| crystal | space group | method | result |
|---|---|---|---|
| Ba$_3$Ag | No. 194 | DFT-r2SCAN | density 3.83 g/cm³; cohesive energy 2.31 eV/atom; states at Fermi level 1.23 per eV per atom |
| Sr$_5$Co$_2$Fe$_2$O$_{11}$ | No. 41 | r2SCAN+U | density 5.21 g/cm³ |
| TmHf4Ni5 | Cmmm | DFT-r2SCAN | density 11.99 g/cm³; energy above competing phases 67 meV/atom; states at Fermi level 0.43 per eV per atom |
| Co$_3$Si$_4$O$_{12}$ | No. 12 | DFT-r2SCAN | density 3.66 g/cm³; energy above competing phases 89 meV/atom; cohesive energy 5.85 eV/atom |
| Y$_2$Tc$_2$O$_7$ | No. 227 | DFT-r2SCAN | density 6.04 g/cm³; cohesive energy 6.44 eV/atom |
| Pb2MgTeO6 | Fm-3m | DFT-r2SCAN | density 8.64 g/cm³; energy above competing phases 6 meV/atom; cohesive energy 4.28 eV/atom |
| ScO$_2$ | No. 136 | DFT-PBE | density 3.28 g/cm³; energy above competing phases 417 meV/atom; cohesive energy 5.99 eV/atom; states at Fermi level 0.63 per eV per atom |
| P2O2F4 | P-1 | PBE+D3 | density 2.18 g/cm³ |
| MnMoTeO6 | P21212 | r2SCAN+rVV10 | density 5.22 g/cm³; energy above competing phases 31 meV/atom; cohesive energy 5.04 eV/atom |
| RbEuP2O7 | R3m | DFT-r2SCAN | density 3.59 g/cm³; energy above competing phases 30 meV/atom; cohesive energy 5.39 eV/atom |
| Y$_2$Co$_{15}$Cu$_2$ | No. 12 | DFT-r2SCAN | density 8.18 g/cm³; energy above competing phases 41 meV/atom; cohesive energy 4.61 eV/atom; states at Fermi level 0.69 per eV per atom |
| Ac$_2$Ti$_3$Si$_2$O$_{13}$ | No. 8 | DFT-r2SCAN | density 5.65 g/cm³; energy above competing phases 77 meV/atom; cohesive energy 6.72 eV/atom |
| SrSnP | No. 129 | DFT-PBE | density 4.52 g/cm³; energy above competing phases -38 meV/atom; cohesive energy 3.52 eV/atom; states at Fermi level 0.29 per eV per atom |
| HfFeSi | No. 62 | DFT-r2SCAN | density 9.75 g/cm³; energy above competing phases -65 meV/atom; cohesive energy 5.92 eV/atom; states at Fermi level 0.21 per eV per atom |
| CoSbO$_4$ | No. 22 | r2SCAN+U | density 5.61 g/cm³ |
| tetragonal La$_2$CoO$_4$ | No. 139 | r2SCAN+U | density 6.94 g/cm³; energy above competing phases 26 meV/atom |